Compound; Space group; Functional; Maximum absolute local magnetic moment on Mn (atomic-sphere integration) [Bohr magnetons]
Li5Mn3(PO4)4; Pm; HSE06; 4.18